Simulation summary

Crystal; Space group; System; Theory; Remark; Result
Sr₂MgSn; No. 225; -; DFT-PBEsol; -; "G_Hill 17.11 GPa; polycrystalline Young's modulus (Hill) 42.86 GPa; elastic stiffness coefficient c11 38.99 GPa; elastic stiffness coefficient c12 23.83 GPa; elastic stiffness coefficient c44 29.24 GPa; Hill-averaged Poisson ratio 0.253"
MnAuZn₂; No. 119; (100) slab, 4.0 Å thin film; DFT-HSE06; doubtful; spin polarisation near the Fermi level 2.83 %
Ti₂Rh; No. 139; Zn atom occupying a Rh lattice site, on 1 of 9 sublattice sites; DFT-r2SCAN; -; "lattice parameter a 3.053 Å; c lattice constant 9.843 Å; mean distance between the dopant and its 8 nearest neighbours 2.691 Å; relative change in mean atomic volume 0.591 %"
Nb₂AlSb₃; No. 115; neutral interstitial He atom, periodic cell with 24 atoms; DFT-r2SCAN; -; maximum host-atom displacement Δr_max 0.147 Å
MgZn₄Se₄Te; No. 44; (100) slab, 8.2 Å thin film; DFT-r2SCAN; -; CBM depth below vacuum 3.50 eV
Pt₂Sn₃; No. 194; -; r²SCAN+rVV10; -; electronic density of states near the Fermi level (within about 0.4 eV) 0.299 states/eV per atom
Bi4Sb2Se9; C2/m; -; PET-MAD-S 1.6+D3(BJ) (machine-learned potential); -; ΔEf -0.39 eV per atom
K7TaAs4; Pmn21; neutral As vacancy (6-fold site), 24-atom cell; TM; -; "net spin magnetic moment per cell 1 Bohr magnetons; largest on-site spin moment 0.236 Bohr magnetons"
Ti₃Co₃Ni₂Al₂; No. 12; -; PET-OMat-S (machine-learned potential); -; volume per atom 12.8 Å^3/atom
o-thulium manganite; -; (001) slab, 5.2 Å thin film; PBEsol+DMFT; -; "largest screened d-shell local moment in the paramagnetic phase 3.817 Bohr magnetons; largest equal-time local magnetic moment of any d shell 3.913 Bohr magnetons"
TiMnRhGe; F-43m; (110) surface, 12.6 Å film; PET-OMat-S (machine-learned potential); -; surface formation energy 1.80 J m-2
Nb₂Mo; No. 139; (001) slab, 4.9 Å thin film; DFT-r2SCAN; -; workfunction 3.53 eV
Zr₃N₂S; No. 194; Se atom occupying a S lattice site, on 1 of 6 sublattice sites; DFT-PBEsol; -; ΔE_sub 0.98 eV
Pt4PdCu7; P-3m1; -; DFT (LDA); -; ΔEf -0.11 eV per atom
Mg₃Y₂Si₃N₈; No. 6; Sn atom occupying a Si lattice site (site 2 of 2), on 1 of 6 sublattice sites; DFT-HSE06; -; ΔE_sub 3.81 eV
CoNi₃; No. 123; (110) slab, 3.5 Å thin film; PBEsol+SOC; -; surface formation energy 2.66 J m-2